PBEsol run on Li2TaNbO6 in R3, rhombohedral, +1.6% uniaxial strain along [1-100] finished: energy difference ΔE with respect to the unstrained lattice = 1.314 meV/atom, uniaxial stress (tension positive) = 2.891 GPa